Calculated properties

Formula	Symmetry	System	Theory	Remark	Result
NbTi3Si4	Pmmm	+1.5% biaxial strain in the (100) plane	LDA	-	calculated E_gap 0.0 eV
orthorhombic WRuIrPt	Pmm2	-	PBE	-	cell volume per atom 15 A^3/atom
GaAlAsSb	P3m1	-	PET-OMat-S (machine-learned potential)	-	cell volume per atom 27 A^3/atom
cubic Mo4FeS8	F-43m	-	PET-OMat-S (machine-learned potential)	-	v_L (polycrystal) 4.956 km/s; shear sound speed (polycrystalline) 2.257 km/s; θ_D from elastic constants 288.9 K
monoclinic Al8Te2Se3S3	Cm	(100)-plane biaxial strain: -0.75%	rev-vdW-DF2	-	m_h* (harmonic average over directions) 0.379 m0; strain energy per atom 0.969 meV/atom; average of the two in-plane principal stresses (tension taken as positive) -0.801 GPa
cubic LaPdSn	F-43m	-	r2SCAN	-	lowest optical-branch frequency at the BZ center (negative for an imaginary mode) 86.50 cm⁻¹
GaAl2As3	Cmcm	at 6 GPa	LDA	-	density of states N(E) averaged over approximately E_F ± 0.4 eV 0.397 states/eV per atom
NbMoS4	-	2D sheet	PW91	-	density of states N(E) averaged over approximately E_F ± 0.2 eV 0.485 states/eV per atom
Ag3CuIn8	C222	-0.8% uniaxial strain along [100]	PBE	doubtful	strain energy per atom 0.222 meV/atom
cubic Au6SbAsO8	P23	-	r2SCAN	-	ρ 10.64 g/cm3; mean nearest-neighbour (NN) spacing 2.039 Å; length of lattice vector a 6.171 Å; mean Au-site bond distance (CN = 4) 2.327 Å
CoNi3Ge2Si2	Pm	-	PET-OMat-S (machine-learned potential)	-	bulk modulus B 157 GPa
rhombohedral AlBiFe2O6	R3	-	PBEsol	-	m_e* 1.66 m0